Calculated properties

According to DFT (PBEsol), the (11-20) surface plane of Cd2STe (P3m1, no. 156) (4.3 Å thin film) has a mean nearest-neighbour (NN) spacing of 2.518 angstrom, a film thickness (nucleus to nucleus) of 3.080 angstrom and a smallest interatomic separation of 2.443 angstrom.

According to DFT (PBEsol), the (11-20) surface plane of 1H-CaAlSi (6.3 Å thin film) has a mean nearest-neighbour (NN) spacing of 2.658 angstrom, a film thickness (nucleus to nucleus) of 4.356 angstrom and a smallest interatomic separation of 2.416 angstrom.

At the DFT (PBEsol) level, the (10-10) surface plane of NiAs-type NiBi (7.1 Å thin film) shows a mean nearest-neighbour (NN) spacing of 2.572 angstrom, a film thickness (nucleus to nucleus) of 5.778 angstrom and a smallest interatomic separation of 2.489 angstrom.

According to DFT (PBEsol), the (010) surface plane of La2HgPbSi2 (Imm2, no. 44) (9.1 Å thin film) has a mean nearest-neighbour (NN) spacing of 2.745 angstrom, a film thickness (nucleus to nucleus) of 7.670 angstrom and a smallest interatomic separation of 2.566 angstrom.